DFT results

At the r2SCAN+rVV10 level, a free-standing wurtzite (P6_3mc) ZnO(10-10) slab with 6 cation layers (2×1 surface cell, unpassivated surfaces, 1 In_Zn and 1 N_O co-doping per 34 Å² supercell, dopants in the central layers of the slab) (remark: not checked against measurements) shows a shortest distance from In to N of 2.08 Å and a mean change in the bond vectors far from the dopants of 0.02 Å.